Compound & Symmetry & Case & Method & Remark & Result \\
\hline
Janus monolayer PbGeS2 of SnS type with Ge–S in the top sublayer and Pb–S in the bottom sublayer & - & nonpolar reference, fully relaxed & r2SCAN+rVV10 & not checked against measurements & energy referenced to the polar state 168.34 meV per 4-atom cell \\
Pd at the (21-31) TB in hcp Ru & - & Ru substitutional site, 2.1 Å off the boundary plane, 1 solute/0.93 nm² & r2SCAN & this method missed its lab check & E_seg relative to a substitutional site in bulk Ru (negative if bound) -0.14 eV \\
amorphous In-Ga oxide (In:Ga = 1:5) & - & O atom (bonded to 1 In and 3 Ga; to 3 Ga without the defect; 2.93 Å from the defect) at an O vacancy holding two H (charge 0; as two H on metals; the missing O was bonded to 3 Ga; nearest metals Ga at 1.9 Å, Ga at 1.9 Å, Ga at 2.1 Å, Ga at 3.1 Å and Ga at 3.6 Å) & HSE06 on r2SCAN geometries & such values missed their lab check; a learned potential made the glass & oxygen-17 quadrupolar coupling C_Q 5.23 MHz \\
Re at the coincidence interface of Cu(111) with cubic (3C) SiC(111) terminated by Si & - & 1 solute per 0.72 nm², 13:9 surface unit cell match, twist angle 13.9°, SiC strain -1.4% and -1.4% & PBEsol & the same calculation in r2SCAN missed its lab check; an idealized interface, with no sites tried inside the SiC; the conductor would break within itself first; includes a transfer of charge that parted faces wouldn't have & free-surface minus interface segregation energy per solute atom (Rice-Wang, negative = embrittling), with the solute on the SiC fracture surface 1.08 eV \\
MgO & - & Al-F pair (Al_{Mg}–F_{O}), charge 0, atom: O with 1 Al at 1.92 Å and 5 Mg at 2.14 to 2.24 Å, 1.9 Å from the defect & r2SCAN ΔSCF & such values missed their lab check & binding-energy shift of the O 1s photoemission peak from its position in the defect-free material 0.45 eV; initial-state contribution to the O 1s core-level shift relative to the perfect crystal 0.62 eV; final-state contribution to the O 1s core-level shift relative to the perfect crystal -0.17 eV \\
regular Hf atom (as a self-trapping site) near the interface of amorphous HfO2 on amorphous In3GaZn2O8 & - & 6-coordinated site (all O) in amorphous HfO2, 2.4 Å away from interface 1 & HISS & one site in one model; shallow levels aren't counted; includes a wider rearrangement of the stack & preferred charge state for a Fermi level at the valence band top of amorphous In3GaZn2O8 2 e; charge state of lowest formation energy at the conduction band minimum of amorphous In3GaZn2O8 0.00 e \\
free-standing rutile (P42/mnm) SnO2(101) slab with 2 cation layers & - & clean surface & r2SCAN+rVV10 & this method missed its lab check & bulk-referenced out-of-plane strain between cation planes 1 and 2 (labeled from the surface, two-face average) -5.5 % \\
H-covered Si(001)-2×1 & - & reaction GeH3(g) + H* → GeH4(g) (abstraction by a radical) at a surface Ge atom next to Ge, 2.36 nm² cell & HSE06-D3(BJ)//r2SCAN+rVV10 & its k-points omit Γ, so the gap may be too wide & calculated HOMO–LUMO gap of the thin slab before reaction (including surface states) 2.42 eV; slab HOMO energy vs. vacuum before reaction -5.61 eV; lowest unoccupied eigenvalue of the slab prior to the step (E_vac = 0) -3.19 eV; calculated HOMO–LUMO gap of the thin slab after reaction (including surface states, any gaseous by-product removed) 1.38 eV; highest occupied level of the slab relative to the vacuum level after the reaction and removal of any gaseous product -5.30 eV; vacuum-aligned lowest empty level of the slab after reaction and purge of any gaseous product -3.92 eV \\
surface reaction (CH3)2NNH2_ads → CH3N(CH2)NH2_ads + H_ads on Mo(110) with 8.0 × 10¹⁴ cm⁻² of preadsorbed Cl & - & periodic surface cell of 1.12 square nanometres & RPBE//rev-vdW-DF2 & the layer rearranges into a higher form than its reference, and a lower one may exist; the barrier may be too high, as the path starts above the reactants' lowest state; the reactant is unbound in this method, so this means little & activation energy from the adsorbed reactant 1.64 eV \\
H2O2-induced oxidation in water of the In–As linkage in an In(OH)2(H2O)–AsH2 cluster representing InAs & - & multistep oxidation pathway, [etchant] = 1 M, without additional explicit water & r2SCAN-D4/SMD//B3LYP-D4 & this method missed its lab check; in ωB97M-V/SMD it lies below a neighboring minimum, so is no barrier from that side; includes the metal's uptake of water; the metal may hold too few waters & Gibbs free energy of TS2 (2 H transfers) relative to the separated reactants at 25 °C -247.7 kJ mol⁻¹ \\
Ni3Si & No. 221 & Ca-for-Si substitution (Ca_{Si}), element-rich limits at μi = μi(pure element) or where a vacancy formation energy reaches zero, other compounds neglected & PBEsol on r2SCAN geometries & not checked against measurements & defect formation energy of dissolved Ca, Ni-rich chemical potentials, bulk Ca reference 1.33 eV; defect formation energy of dissolved Ca, Si-rich chemical potentials, bulk Ca reference 3.45 eV \\
monoclinic HfO2 & No. 14 & In-Y pair (In_{Hf}–Y_{Hf}), charge -1, spin 1/2, about C1 symmetry, nucleus: Hf with 7 O at 2.03 to 2.24 Å, 2.13 Å from the atom with the most spin & r2SCAN on HSE06 geometries & this charge is never the stable one & spin density integrated over the atom's Voronoi cell -0.011 electrons \\
Ta & Im-3m & randomly placed Zn atoms on Ta sites, 3.0 per 100 lattice sites, atoms at rest, averaged over directions & LDA + Kubo-Greenwood on PBEsol geometries & - & ρ0 15.4 μΩ cm; ratio of residual resistivity ρ0 to defect content 5.1 μΩ cm per % of sites \\
Ge(110), with one H on each top Ge atom & - & etch step (*Ge)(*GeH)2Ge• + CCl4(g) → (*Ge)(*GeH)2GeCl + CCl3(g) (the dangling bond taking Cl from CCl4), 1.36 nm² cell & transition-state theory on HSE06-D3(BJ)//r2SCAN+rVV10 with a ωB97M-V cluster correction & r2SCAN+rVV10 missed its lab check on barriers; semilocal DFT tends to lower or remove radicals' barriers & log10 of the forward rate per vacant site (s⁻¹) from the gas at a reactant partial pressure of 1 Torr and 25 °C 4.3; log10 of the forward rate per vacant site (s⁻¹) from the gas at a reactant partial pressure of 1 Torr and 250 °C 3.3; log10 of the forward rate per vacant site (s⁻¹) from the gas at a reactant partial pressure of 1 Torr and 600 °C 2.9; log10 k (k in s⁻¹, reaction from the adsorbed state, 25 °C) 10.4; log10 k (k in s⁻¹, reaction from the adsorbed state, 250 °C) 11.2; log10 k (k in s⁻¹, reaction from the adsorbed state, 600 °C) 11.7 \\
Al7BN8 & No. 8 & Ru-for-Al substitution (Ru_{Al}), ordered alloy, 4-fold N-coordinated 4b site, mean host bond length 1.90 Å, optimal growth conditions for incorporation on this site, μ(Ru) = 0 eV and μ(Al) = -2.23 eV with respect to the elements & r2SCAN with HSE06 band edges & the host itself is unstable; the chemical potentials are unsure; not checked against measurements & energy of formation for net charge +2 with the electron chemical potential at the VBM -0.15 eV; energy of formation for net charge +1 with the electron chemical potential at the VBM 1.40 eV; energy of formation for net charge 0 with the electron chemical potential at the VBM 3.90 eV; energy of formation for net charge -1 with the electron chemical potential at the VBM 7.17 eV; energy of formation for net charge -2 with the electron chemical potential at the VBM 11.28 eV; defect formation enthalpy with the Fermi energy at midgap 3.90 eV \\
gaseous ZrCl3(OtBu) & - & name: (tert-butoxo)trichlorozirconium & G0W0@ωB97X-D3(BJ)//ωB97X-D3(BJ) & not checked against measurements & ionization energy of occupied level 7, counted from the highest, degenerate levels grouped 13.1 eV; ionization energy of occupied level 8, counted from the highest, degenerate levels grouped 13.4 eV; ionization energy of occupied level 9, counted from the highest, degenerate levels grouped 13.7 eV; ionization energy of occupied level 10, counted from the highest, degenerate levels grouped 14.0 eV; ionization energy of occupied level 11, counted from the highest, degenerate levels grouped 14.7 eV; ionization energy of occupied level 12, counted from the highest, degenerate levels grouped 16.1 eV \\
Al2O3 on As-terminated GaAs(001) & - & As atom (bonded to 1 As at 2.52 Å and 2 Ga at 2.52 to 2.55 Å; 1.5 Å from the defect's centre; 0.8 Å into the GaAs from the interface) at an As dangling bond (backed by two Ga) with added Cl (charge 0; 0.5 Å into the GaAs from the interface) in a stack & PBEsol ΔSCF on HSE06 geometries & atoms' shifts narrowly missed their lab check; one small model of the interface; the passivant doesn't stay bonded at the defect; the defect has rebonded away from its first site & ΔEB(As 3d) with respect to the mean EB inside the GaAs without the defect 0.18 eV; initial-state (IS) core-level shift ΔEIS of As 3d, with the mean binding energy inside the defect-free GaAs taken as zero 0.19 eV; total As 3d BE shift minus its initial-state part (ref. mean line inside defect-free GaAs) -0.01 eV \\
PdSi & No. 62 & MnP-type cell with c > a > b, [100] shear loading on (010), otherwise stress-free & RPBE & the same calculation in r2SCAN missed its lab check & ideal shear strength (first maximum of the true stress) 7.78 GPa \\
cubic BAs & - & As-vacancy pair (As_{B}–V_{B}), charge -1, atom: As with 4 As at 2.37 to 2.40 Å, part of the defect & r2SCAN ΔSCF & such values missed their lab check; one k-point can split like atoms by about 0.3 eV & initial-state contribution to the As 3d core-level shift relative to the perfect crystal 0.47 eV \\
cubic diamond (C) & - & substitutional Ru atom (Ru_{C}), charge +1, spin 1/2, about D2d symmetry, nucleus: C with 4 C at 1.54 to 1.56 Å, 2.97 Å from the atom with the most spin, mean of 4 alike & DD-PBE0 on HSE06 geometries & - & isotropic ¹³C hyperfine coupling constant -1.14 MHz; dipolar part of the ¹³C hyperfine interaction, (A∥ − A_iso)/2 0.73 MHz; spin density integrated over the atom's Voronoi cell 0.000 electrons \\
single cobalt adatom on bare WC(0001) ending in W & - & - & r2SCAN+rVV10 & - & shortest adatom–W bond length at the saddle point of the hop with the lowest activation energy 2.40 angstrom; saddle-point height over the outermost atom of the clean surface, lowest-energy hopping path 1.87 angstrom; Bader partial charge at the lowest-barrier hop's transition state -0.18 e; magnitude of the adatom's Hirshfeld spin moment at the transition state of the lowest-barrier hop 1.97 μB \\
4H-SiC & No. 186 & Al-B pair (Al_{Si}–B_{C}), 4H polytype, charge -1, spin 1/2, on the hexagonal site of Si and the quasi-cubic site of C, about Cs symmetry, nucleus: C with 4 Si at 1.88 to 1.90 Å, 2.99 Å from the atom with the most spin & DD-PBE0 on HSE06 geometries & - & isotropic ¹³C hyperfine coupling constant 13.6 MHz; dipolar part of the ¹³C hyperfine interaction, (A∥ − A_iso)/2 4.02 MHz; spin density integrated over the atom's Voronoi cell 0.038 electrons \\
free-standing (201) slab of antipolar orthorhombic (Pbca) Hf0.5Zr0.5O2 with 8 cation layers & - & indices defined for lattice constants 10.0, 5.2, 5.1 Å, hafnium and zirconium occupying alternate planes, double-sided adsorption with 6 H2O per side in a 75 Å² cell & r2SCAN+rVV10 & not checked against measurements; some molecules are loosely bound and turn easily; sensitive to the arrangement of H; the k-mesh can miss a band edge & electron affinity Eea of the termination with the higher vacuum energy, using the bulk conduction band edge 2.52 eV; EA (bulk band edge, lower-vacuum-level surface) 2.29 eV \\
α-As2Se3 & - & Pt-for-As substitution (Pt_{As}), 4e Wyckoff site, 3 Se neighbours, mean distance 2.42 Å & DD-RSH-CAM & spin-orbit coupling matters here, and is left out; less sure for a partly filled d or f shell & (+1/0) thermodynamic transition level above the valence band edge 0.59 eV; (+1/0) thermodynamic transition level below the conduction band edge 1.57 eV; (0/-1) thermodynamic transition level above the valence band edge 1.28 eV; (0/-1) thermodynamic transition level below the conduction band edge 0.87 eV \\
gas-phase reaction MoH2Cp2 + Si(NH2)4 → MoH2(NH2)Cp + Si(NH2)3(cyclo[CHCHCHCHCH]) & - & second reactant: a molecular model of an amino group; surface modeled: silicon nitride & transition-state theory with Eckart tunneling on PW6B95-D3(BJ)//ωB97X-D3(BJ) & not checked against measurements; another of the model's groups binds in the highest saddle, which may lie too low; a lower saddle may exist & log10 of the bimolecular rate constant in cm³/(molecule·s) at 100 °C (high-pressure limit) -50.0; log10 of the bimolecular rate constant in cm³/(molecule·s) at 200 °C (high-pressure limit) -42.8; log10 of the bimolecular rate constant in cm³/(molecule·s) at 300 °C (high-pressure limit) -38.0; log10 of the bimolecular rate constant in cm³/(molecule·s) at 400 °C (high-pressure limit) -34.7 \\
amorphous phase of In-Ga-Zn-O with 2:1:3 cation stoichiometry & - & O atom (bonded to 2 In and 2 Zn; 2.84 Å from the defect) at an O vacancy holding two H (charge +2; as one H on metal and a hydroxyl; the missing O was bonded to 4 In; nearest metals In at 2.2 Å, In at 2.2 Å, In at 2.5 Å, Zn at 3.0 Å and In at 3.1 Å) & LAK on r2SCAN geometries & such values missed their lab check; a learned potential made the glass; includes a lasting rearrangement of the glass & oxygen-17 quadrupolar coupling C_Q 1.60 MHz \\
Ti(CH3CH(CH3)O)3(CH3C(CH3)O) adsorbed on Si/Ti-terminated Ti5Si3(0001) & - & - & rev-vdW-DF2 & the program warned about an electronic state & q_Bader(ads) -1.05 e; work function shift on adsorption at 1 adsorbate per 1.44 nm² -1.05 eV; harmonic ν_max of the adsorbate 3060 1/cm \\
reaction HCl* → Cl* + H* on Al/Cu-terminated θ-CuAl2(101) & - & - & harmonic transition-state theory on rev-vdW-DF2 & this method missed its lab check on barriers & 200 °C forward rate constant, log10(k/s⁻¹) 11.9; 300 °C forward rate constant, log10(k/s⁻¹) 11.9; 400 °C forward rate constant, log10(k/s⁻¹) 11.8; log10 of the reverse rate coefficient in s⁻¹ per surface site at 300 °C, for unit coverages of the reacting species -0.4; log10 of the probability of reaction per surface impingement from the gas at 300 °C -0.3 \\
aqueous cleavage of the Si-Si bond of SiF-Si at a corner of a ten-atom cage cut from silicon and capped with H, as on a (111) face (a cluster model of silicon) by acid hydrolysis with H3O⁺ & - & 3 additional explicit water molecules, 1 M etchant, associative mechanism & r2SCAN-D4/SMD//B3LYP-D4 & this method missed its lab check; the change with temperature is unreliable; rough, as its top isn't a saddle; a lower path may exist; probably too high, as the hydronium must stay beside the bond & decadic logarithm of the Eyring–Polanyi rate per bond in s⁻¹ at 80 °C with etchant at 1 mol dm⁻³ -12.9; decadic logarithm of the Eyring–Polanyi rate per bond in s⁻¹ at 160 °C with etchant at 1 mol dm⁻³ -10.1 \\
surface step Rh(CH2CHCH2)* + O* → Rh(CH2CHCH)* + OH* on the (100) face of rhodium & - & - & rev-vdW-DF2 & this method missed its lab check & activation barrier from reactants adsorbed at infinite separation 0.92 eV \\
(101) surface of α-cristobalite SiO2 with 4.9 Q³ silanols/nm² & - & band of the bend of OH bonded to Si and Ta (mixed with the Si-O stretch of OH bonded to Si and Ta; motion of the slab's own bonds; one mode per cell) at the reacting site before the step Ta-O-H* + HfCl4 → Ta-O-HfCl3* + HCl (earlier: TaCl5 binds at O-H and loses Cl as HCl, then H2O replaces the grafted group's Cl with OH, releasing HCl (four times)), slab model with a cell area of 1.6 nm² & r2SCAN+rVV10 & not checked against measurements & out-of-plane IR intensity per cell 0.0 km/mol \\
amorphous ternary oxide containing gallium and zinc in a mole ratio of 5 to 1 & - & Ga atom (bonded to 4 O; 3.70 Å from the defect) at interstitial H (charge -1; as a hydroxyl; nearest metals Ga at 2.5 Å, Zn at 2.6 Å, Ga at 2.7 Å, Zn at 2.8 Å and Ga at 3.0 Å) & HSE06 on r2SCAN geometries & such values missed their lab check; a learned potential made the glass; metals trap two of the electrons & gallium-71 quadrupolar coupling C_Q -26.9 MHz \\